Calculated properties

According to optB86b-vdW on r2SCAN geometries, Mo solute in orthorhombic rhodium monosilicide (RhSi) in Pnma (element-rich limits at μi = μi(pure element) or where a vacancy formation energy reaches zero, other compounds neglected) (remark: the same calculation in r2SCAN missed its lab check; this route is in doubt) has an activation energy for Rh-vacancy-mediated diffusion at equilibrium under Rh-rich conditions, referenced to the most stable site of 5.15 eV and a Si-rich equilibrium activation enthalpy of diffusion via V_Rh, with its most stable site as the zero of energy of 3.57 eV.